Calculated properties

ordered Sn₀.₂₅Si₀.₂₅Ge₀.₅ (Pmc2₁, No. 26), (010)-oriented surface, 21.3 Å film, hydrogen-capped | HISS | electron affinity: 3.65 eV
AgAl₃Ni₂ (P3m1, No. 156), (11-20)-oriented surface, 4.2 Å film | DFT-r2SCAN | mean nearest-neighbor separation: 2.437 angstrom | separation of the film's two opposite outermost atomic planes: 2.917 angstrom | minimum atomic pair distance r_min: 2.281 angstrom
YbHg3 (P63/mmc), (10-10) surface, 11.2 Å film | DFT-HSE06 (remark: 4f levels left out) | calculated energy band gap: 0.00 eV
AlSi₂Ta₅ (I4/mcm, No. 140), substitutional Ge on the Si site, 6.25% Ge | vdW-DF3-opt1 | electronic density of states near the Fermi level (within about 0.4 eV): 0.295 states/eV per atom
Mo₆Ni₇ (R-3m, No. 166), (10-11)-oriented surface, 12.1 Å film | DFT-HSE06 (remark: doubtful: it includes the strain energy of another functional's geometry) | specific surface energy: 2.87 J/m^2
BaGe₂PtSn (I4mm, No. 107), substitutional Pd on the Pt site, 1 in 5 | r2SCAN+SOC (remark: doubtful: it includes the strain energy of another functional's geometry) | energy of substitution: 0.35 eV
C₄MoTi₃ (C2/m, No. 12) | DFT-r2SCAN | electronic density of states near the Fermi level (within about 0.2 eV): 0.312 states/eV per atom
MgN₅Ti₄ (Immm, No. 71), (010)-oriented surface, 6.3 Å film | EV93 | electronic density of states near the Fermi level (within about 0.2 eV): 0.302 states/eV per atom
Ba₂CaO₆Ru (Fm-3m, No. 225), (110)-oriented surface, 5.9 Å film | DFT-r2SCAN (remark: not the ground state) | largest atomic spin magnetic moment: 1.034 μB
Cd4ZnSeTe4 (Cm), neutral Te vacancy (site 2 of 4), 30-atom cell, from the pure elements | SCAN+rVV10 (remark: doubtful: it includes the strain energy of another functional's geometry) | E_form: 2.81 eV
AgY₅ (P4/mmm, No. 123), substitutional Sc on the Y site (site 1 of 3), 1 in 20 | DFT-PBEsol | electronic density of states near the Fermi level (within about 0.4 eV): 1.432 states/eV per atom
Ba₂MgSn₆ (P-3m1, No. 164), (10-10)-oriented surface, 6.0 Å film | DFT-PBEsol (remark: doubtful) | electronic density of states near the Fermi level (within about 0.2 eV): 0.422 states/eV per atom
Ag2Cu3, (101) film, about 8 Å thick, with Ir for the outermost Ag | rVV10 | workfunction: 5.10 eV
Al₂Co₃Ti₅ (P4/mmm, No. 123), (110)-oriented surface, 4.0 Å film | DFT-r2SCAN (remark: doubtful) | specific surface energy: 1.96 J/m^2
C₄Hf₈N (R-3m, No. 166) | DFT-HSE06 | electronic density of states near the Fermi level (within about 0.4 eV): 0.277 states/eV per atom
CeFe₂P₂ (I4/mmm, No. 139), (100)-oriented surface, 3.8 Å film | DFT-HSE06 | workfunction: 4.69 eV